Calculated properties

1. Hf3TaS2Te6 (P2/m): rVV10 DOS near EF (about ±0.4 eV) 0.418 states/eV per atom, G_VRH 19.84 GPa, Young's modulus (Voigt–Reuss–Hill average) 48.70 GPa, largest normal-mode wavenumber at the simulation cell's Brillouin-zone center 279.2 1/cm, polycrystalline Poisson's ratio ν (Hill average) 0.227
2. NbSn4S8Se2 (P-3m1), chlorine-for-selenium substitution, on 1 of 6 sublattice sites: r2SCAN+D3(BJ) DOS near EF (about ±0.4 eV) 0.239 states/eV per atom